DFT results

Task: estimate the PBE0-D3(BJ)//ωB97X-D3(BJ) result for the gas-phase abstraction Ir(acac)(CO)2 + O → Ir(CH3C(O)CHC(CH2)O)(CO)2 + OH (acac: acetylacetonate) (remark: the same calculation in ωB97M-V missed its lab check on activation energies).
Answer: TS enthalpy at 298 K vs. separated reactants (triplet path, step 1 of 2) 0.2 kJ mol⁻¹

Q: What does PBEsol ΔSCF on r²SCAN+rVV10 geometries give for a Si atom (in Cl5Si2; bonded to 2 Cl and Si, and to 3 O of the surface) of the adsorbed product of the step O-H* + Si2Cl6 → O-Si(SiCl3)Cl2* + HCl (SiCl3 = trichlorosilyl) on hydroxylated monoclinic HfO2 (001) facet with 7.6 μ-OH groups per nm² (adsorbed at an areal density of 0.95/nm²) (remark: not checked against measurements; the product may have lower forms)?
A: The Si 2p3/2 core-level shift (CLS) from the line of Si with bonds to 3 Cl and to Si in gas-phase Si2Cl6 is -2.03 eV.

Task: estimate the HSE06 on r²SCAN geometries result for a Zn atom (bonded to 4 O; to 5 O without the defect; 2.79 Å from the defect) at interstitial H (charge +1; as a hydroxyl; nearest metals Zn at 2.4 Å, Zn at 2.4 Å, Zn at 2.5 Å, Zn at 2.6 Å and Zn at 2.8 Å) in non-crystalline Ga-Zn oxide of metal composition Ga:Zn = 1:5 (remark: such values missed their lab check; a learned potential made the glass; includes a lasting rearrangement of the glass).
Answer: ⁶⁷Zn quadrupole coupling C_Q (eQV_zz/h) 27.8 MHz

Task: estimate the PBEsol result for the band of the Si-O stretch of O bonded to B and Si (mixed with the bend of OH bonded to Si; motion of the slab's own bonds; one mode per cell) at the reacting site after the step O-H* + BCl3 → O-BCl2* + HCl on hydroxylated α-cristobalite SiO2(101) (single silanols, 4.9 OH/nm²) (slab model with a cell area of 1.6 nm²) (remark: the product may have lower forms).
Answer: average bond length for the stretching mode 1.646 angstrom

Task: estimate the HSE06 result for Si on C's site next to vanadium (V, which isn't a vacancy) on Si's site in 4H-SiC in P63mc (4H polytype, charge +2, spin 1/2, on the hexagonal site of C and the hexagonal site of Si, about Cs symmetry, nucleus: C with 4 Si at 1.86 to 1.89 Å, 4.03 Å from the atom with the most spin).
Answer: A_iso(¹³C) 5.01 MHz, anisotropic ¹³C HFC A_aniso (A∥ = A_iso + 2A_aniso) 0.91 MHz, net spin within the atom's Voronoi cell 0.007 electrons, s-orbital spin population in the atom's PAW sphere 0.001 electrons and atomic p spin population ρp (PAW sphere) 0.004 electrons

Task: estimate the r²SCAN+rVV10 result for a loss peak (mostly the Si-H stretch of SiH bonded to three Si) in the infrared difference spectrum (after less before, reacting groups only, field normal to the surface, 20 cm-1 line width) of the step SnCl4(g) → SnCl3* + Cl* (at two bonded surface atoms (bare Si and bare Si)) on otherwise hydrogen-terminated Si(110) surface (slab model with a cell area of 1.3 nm²) (remark: not checked against measurements; the product may have lower forms).
Answer: equivalent single-line IR intensity of the bleach (peak-height basis, per cell) 29 km/mol

Task: estimate the r²SCAN on PBEsol geometries result for fluorine atoms randomly occupying nitrogen lattice sites in ditantalum nitride in P-3m1 (36% of N sites, equivalent to 12.1 per 100 total lattice sites) (remark: the lattice partly rebuilt itself on relaxing; a cell changed shape, which a film might not allow).
Answer: g(EF), electronic density of states per atom at the Fermi level 0.45 states/(eV atom)

Q: What does DD-PBE0 on HSE06 geometries give for Zn on Al's site next to a vacancy of Al in wurtzite AlN in P63mc (charge -1, spin 3/2, about Cs symmetry, nucleus: N with 2 Al at 1.83 to 1.84 Å and 1 Zn at 1.97 Å, with the most spin)?
A: The a_iso(¹⁴N) is 10.4 MHz, the ¹⁴N dipolar HFCC A_dip (A∥ = A_iso + 2A_dip) is 11.9 MHz, the ¹⁴N quadrupole coupling constant e²qQ/h is 5.24 MHz and the net spin within the atom's Voronoi cell is 0.794 electrons.

Task: estimate the r²SCAN+rVV10 with HSE06 band edges result for Ba on Mo's site in 2H-MoSe2 in P63/mmc (remark: a further charge may be stable).
Answer: most positive thermodynamically stable charge state 1 e and lower limit of the stable charge states -2 e

Q: What does PBE0-D3(BJ)/SMD//B3LYP-D4 with no outer waters give for the aqueous conversion of [AsO2(HPO4)(OH)]²⁻ (tetrahedral, singlet, ligand bound by 1 phosphoryl O, protonated at phosphoryl O) to [As(PO4)(OH)4]²⁻ (trigonal bipyramidal, singlet, ligand bound by 1 phosphoryl O) (balanced by liquid water; ligand, in any protonation state: phosphate) (remark: not checked against measurements)?
A: The standard-state Gibbs free energy change (25 °C) is 26.7 kJ mol⁻¹.

Q: What does HSE06 give for a Sc_Al center in corundum (alumina) (energetically preferred configuration in each charge state) (remark: the supercell may bias an open shell's anisotropy; not checked against measurements)?
A: The rate of change of the formation energy with equibiaxial tensile strain in (001), charge -1, Fermi level at the top of the valence band is -399 meV/%, the strain derivative of the defect formation energy for uniaxial stress along [100] (tensile strain positive), charge state -1, EF at the VBM, minimum over defect orientations is -146 meV/% and the strain coefficient of the formation energy (tension positive) for uniaxial loading along [100] with free lateral relaxation, most positive over orientations, charge -1, Fermi level at EV is -129 meV/%.

Task: estimate the B3LYP-D4/C-PCM with 12 explicit outer waters result for Ru(HO2)2(H2O)4²⁺ (aq) (octahedral, triplet, ligand bound by 2 O, protonated at O ×2; ligand, in any protonation state: peroxide) (remark: a ligand is largely a radical, so the oxidation state is only formal).
Answer: average Ru–O(ligand) bond length 1.905 angstrom, average Ru–O distance to the coordinated water molecules 2.068 angstrom, number of H-bonds donated to outer-shell waters 9 and number of solute–outer water hydrogen bonds with the solute as acceptor 1

Q: What does RPBE give for a single adatom of Co on the Ru(0001) substrate capped with one pseudomorphic Re layer (remark: the same calculation in r2SCAN+rVV10 missed its lab check on metal adatoms; the added element's arrangement is assumed)?
A: The Eb of the adatom relative to the free atom (negative = bound) is -3.958 eV.

Task: estimate the rev-vdW-DF2 on r²SCAN+rVV10 geometries result for the reaction Sn-O + HBr → Sn-Br + H-O of one molecule with one Sn-O bond in SnO2 glass (at a typical 2.05 Å bond making Sn–O–Sn angles of 102° and 130°, target Sn bonded to 6 O, leaving O to 3 Sn) (remark: not checked against measurements; a learned potential made the glass; other bonds change too; the search is unsure in glasses with a metal; includes a lasting rearrangement of the glass).
Answer: insertion energy of the intact molecule from the gas phase to a site beside the bond in the empty glass 5.10 eV

Task: estimate the HSE06-D3(BJ)//r²SCAN+rVV10 result for the reaction HCl(g) → Cl* + H* (dissociative adsorption) at two atoms of one trimer (bare As and bare As) on clean GaAs(111)B-2×2 (1.66 nm² cell) (remark: not checked against measurements).
Answer: binding energy before reaction (negative if bound) -0.40 eV, E(product) − E(separated reactants) 1.02 eV and E(product, best site found) − E(separated reactants) 1.02 eV

Q: What does HSE06 give for an O vacancy near the interface of monoclinic-phase HfO2(001) on an amorphous SiO2 layer (in the amorphous SiO2, 2.0 Å away from interface 1) (remark: one site in one model; a metastable level; this method missed its lab check)?
A: The defect level (+2/+1) measured from the valence band edge of monoclinic HfO2 is 4.26 eV.

Task: estimate the PBEsol on HSE06 geometries result for the Ca_Ga–Fe_Ga center in wurtzite gallium nitride (charge +1, spin 5/2, about Cs symmetry, nucleus: Ga with 4 N at 1.92 to 1.97 Å, 5.29 Å from the atom with the most spin) (remark: the ground state is unsure; not a gapped ground state in this method).
Answer: ⁶⁹Ga nuclear quadrupole coupling eQV_zz/h 14.0 MHz and net spin within the atom's Voronoi cell -0.001 electrons

Task: estimate the LAK ΔSCF on r²SCAN geometries result for a Zn atom (with a share of the trapped electrons; neighbours O at 1.86, 1.92 and 1.93 Å; nearest metal Zn at 2.81 Å; 3.41 Å from the defect) at an O vacancy (charge 0; the missing O was bonded to 4 Zn; nearest metals Zn at 1.6 Å, Zn at 1.7 Å, Zn at 1.8 Å, Zn at 2.0 Å and Zn at 3.4 Å) in non-crystalline In-Zn oxide of metal composition In:Zn = 1:5 (remark: not checked against measurements; a learned potential made the glass).
Answer: ΔEB(Zn 2p) with respect to the pristine-film Zn average 0.54 eV

Task: estimate the r²SCAN on HSE06 geometries result for the Hf_Y–N_O center in cubic yttrium oxide in Ia-3 (charge +1, spin 1/2, on the Y site with 6 O at a mean 2.28 Å, about C1 symmetry, nucleus: O with 4 Y at 2.24 to 2.32 Å, 3.04 Å from the atom with the most spin) (remark: in a test radical the isotropic part was over 25% off the all-electron value).
Answer: ¹⁷O A_iso -2.90 MHz and A_dip(¹⁷O) (A∥ = A_iso + 2A_dip) -2.55 MHz

Task: estimate the r²SCAN-D4/SMD//B3LYP-D4 result for the aqueous cleavage of the Sn-O bond of Sn(OH)3-OZn(OH)(H2O)2 (a cluster model of an oxide of In, Ga, Zn or Sn, such as IGZO or ITO) by H2O2 (keeping its O-O bond) (3 additional explicit water molecules, 1 M etchant, pathway in which the metal first binds the incoming group) (remark: this method missed its lab check; the change with temperature is unreliable; the metal has fewer neighbors than in many solids, so may react far more easily than its film; the metal may hold too few waters; ωB97M-V's barriers on metals are below measured ones; forms with a further bridge, which can be much lower, were left out).
Answer: log10 of the reaction rate per bond in 1/s from the Eyring equation at 80 °C with 1 M etchant 5.6

Task: estimate the r2SCAN result for a Zn atom (neighbours O at 1.92, 1.97, 2.02 and 2.03 Å; nearest metal In at 2.91 Å; 1.92 Å from the defect) at an O vacancy (charge +2; the missing O was bonded to 2 In and 1 Zn; nearest metals Zn at 1.9 Å, In at 1.9 Å, In at 2.3 Å, In at 3.1 Å and In at 3.2 Å) in amorphous In-Ga-Zn oxide (In:Ga:Zn = 4:1:1) (remark: not checked against measurements; a learned potential made the glass; without the cell's charged background, about 0.2 eV higher per unit of positive charge; with the core hole its sign may differ).
Answer: initial-state zinc 1s core-electron binding energy minus its mean value in the film without defects 0.25 eV and initial-state Zn 1s core-level shift (CLS) from the same atom's binding energy in the pristine structure 0.31 eV

Q: What does ωB97X-D3(BJ) give for the transition state of the gas-phase ligand exchange Cu(dmap)2 + Zn(C2H5)2 → Cu(C2H5)(dmap) + Zn(C2H5)(dmap) (doublet path; dmap: 1-dimethylamino-2-propoxide)?
A: The imaginary frequency magnitude is 72 cm⁻¹, the sum of Hirshfeld charges on the atoms of the first reactant is 0.11 e and the net spin population (α − β) on the first reactant moiety is 0.89.

Task: estimate the PBEsol result for zinc substituted for titanium at the (131) twin boundary in C54-structured TiSi2 (area per solute 0.73 nm², axis convention a < b < c) (remark: not checked against measurements).
Answer: E_seg at the most stable segregation site, relative to a substitutional site in bulk TiSi2 (negative if bound) -0.67 eV

Task: estimate the harmonic transition-state theory on optB88-vdW//rev-vdW-DF2 result for the reaction SiHCl3* → SiHCl2* + Cl* on Si-terminated PtSi(011) (axes b < a < c) precovered with 6.3 Cl per nm² (periodic surface cell of 1.58 square nanometres) (remark: the same calculation in rev-vdW-DF2 missed its lab check on clean surfaces' barriers; the layer rearranges into a higher form than its reference, and a lower one may exist; the barrier may be too high, as the path starts above the reactants' lowest state; the surface itself rearranges).
Answer: lg(k_rev/s⁻¹) at 300 °C, site-normalised, unit coverages -0.4

Q: What does PBEsol on r²SCAN geometries give for an extra Ni atom in organosilicate glass (SiCOH) with one methyl group to each Si (mean over cells' lowest sites) (remark: not checked against measurements; the glass is a bond-switching model)?
A: The double donor level (+2/+1) above Ev is 0.07 eV, the donor level (+1/0) above Ev is 2.34 eV and the acceptor level (0/-1) above Ev is 5.14 eV.

Q: What does PBE0-D3(BJ)//ωB97X-D3(BJ) give for the gas-phase dissociative ionization e⁻ + CrO2(OH)(OiPr) → CrO(OH)(OiPr)⁺ + O + 2 e⁻ (remark: not checked against measurements; the double hybrid and the other functionals disagree)?
A: The thermochemical threshold at 0 K is 12.71 eV.

Q: What does ωB97X-D3(BJ) give for the gas-phase protolysis Co(Me-amd)2 + HI → Co(Me-amd)I + HMe-amd (HMe-amd: N,N'-dimethylacetamidine, Me-amd: N,N'-dimethylacetamidinate)?
A: The r(Co–N) of the reacting bond in the first reactant is 2.03 angstrom, the MBO of the reacting Co–N bond in reactant 1 is 1.08, the net charge on the Co atom in reactant 1 by Hirshfeld partitioning is 0.37 e, the bond distance d(H–I) (reactant 2, reacting bond) is 1.61 angstrom and the Mayer bond order of the reacting H-I bond in the second reactant is 0.99.

Q: What does rev-vdW-DF2 give for the BHF2 adsorbate on Rh(100) (remark: some starts fell apart, so it may be short-lived)?
A: The r_max(F–B), adsorbate-internal bonds is 1.33 angstrom and the boron–hydrogen bond length in the adsorbate is 1.20 angstrom.

Q: What does r²SCAN+rVV10 give for amorphous Ta2O5 with OH (rearranged, 0.8 HCl adsorbed per nm²) (in-plane supercell area: 1.27 nm2) (remark: one patch of a glass that a learned potential made; the starting surface has a lower form)?
A: The mean QTAIM (Bader) atomic charge in the starting surface, surface O subsequently bonded to 1 added H is -1.17 e, the mean Bader charge of surface O bonded to 1 added H, after modification is -1.25 e, the average initial length of the O–Ta back bonds left unbroken by the modification, for surface O atoms that bond to 1 added H is 1.948 angstrom and the mean interatomic distance along intact O–Ta back bonds in the modified surface, for surface O binding 1 added H is 2.101 angstrom.

Q: What does optB86b-vdW give for a parallel bilayer of CdI2-type ZnI2 in AbC BcA stacking (stacking written from the bottom layer up, anion sites capitalized) (remark: not checked against measurements)?
A: The interlayer shear mode frequency in the rigid-layer approximation is 11.6 cm⁻¹ and the rigid-layer LBM frequency is 24.1 cm⁻¹.

Q: What does HSE06 on r²SCAN geometries give for an extra Ga atom in low-density amorphous SiO2 (Fermi level in the centre of the gap) (remark: not checked against measurements; the glass is a bond-switching model)?
A: The energetically favored charge state is 1 e.

Q: What does TASK give for an Al vacancy in the interfacial region of pseudomorphic Al0.5Ga0.5N on GaN(0001) (1.0-Å depth in Al0.5Ga0.5N relative to interface 2, where Al0.5Ga0.5N meets the (000-1) N-face of GaN, 4 bonds to N) (remark: one site in one model; the defect moves or rebonds away from this site; not converged with the cell's size; the same calculation in HSE06 missed its lab check)?
A: The U_eff (q = +3) is 1.04 eV.